With GGA-PBEsol, we obtain for tetragonal zirconium germanate (I4_1/amd) an elastic constant C13 of 142.4 GPa, an elastic constant C33 of 436.3 GPa, an elastic constant C44 of 85.93 GPa, a polycrystalline Poisson's ratio ν (Hill average) of 0.319, an isotropic aggregate VP of 7.690 km/s and an isotropic aggregate VS of 3.964 km/s.
With HSE06 hybrid DFT, we obtain for trigonal Zn3Se2Te (P3m1) a me* of 0.13 m_0.
Calculations on hexagonal W4Cu3 (P6/mmm) (lattice parameters set to Nb4Cu3 values) with GGA-PBEsol yield an electronic DOS in a window of about ±0.2 eV centered on the Fermi energy of 0.898 states/eV per atom.
Calculations on Ga2GeTe (I-42d) with r2SCAN meta-GGA yield a lowest q = 0 optical phonon frequency ν_opt (minus sign if imaginary) of 61.27 cm-1.
With HSE12s+SOC, we obtain for monoclinic BeZnCd4S6 (Cm) a V/N of 22.1 Å³/atom.
With GGA-PBEsol, we obtain for hexagonal RbCsSc2Se4 (P-6m2) (remark: without LO-TO splitting) a highest optical phonon frequency at Γ of 284 cm-1.
Calculations on monoclinic La2CrMoO8 (C2) with HSE06 hybrid DFT (remark: doubtful) yield a directionally averaged hole effective mass (harmonic mean) of 4.380 m_0 and a max. atomic spin moment ms of 1.666 Bohr magnetons.
With DFT-LDA, we obtain for rhombohedral NaIrTe2 (R3m) a me* of 0.19 m_0.
With GGA-PBEsol, we obtain for monoclinic Ta10MoW (C2/m) ((001)-plane biaxial strain: +1.5%) a lowest q = 0 optical phonon frequency ν_opt (minus sign if imaginary) of 65.63 cm-1.
With PET-MAD-S 1.6 (machine-learned potential), we obtain for TaVMoRu (P4mm) (+0.5% biaxial strain in the (100) plane) (remark: without LO-TO splitting) a highest optical phonon frequency at Γ of 273 cm-1.
Calculations on tetragonal CuAg2In (I4/mmm) with GGA-PBEsol (remark: without LO-TO splitting) yield a highest optical phonon frequency at Γ of 172 cm-1.
With GGA-PBEsol, we obtain for LaTe2 (C2/m) (+0.75% uniaxial strain along [100]) (remark: without LO-TO splitting) a highest optical phonon frequency at Γ of 151 cm-1.